{"compound": "calcium mercury zinc selenide Ca2HgZn2Se5", "space_group": "I-4m2, tetragonal", "method": "DFT (r2SCAN)", "electronic contribution to the dielectric constant from r2SCAN": 5.75}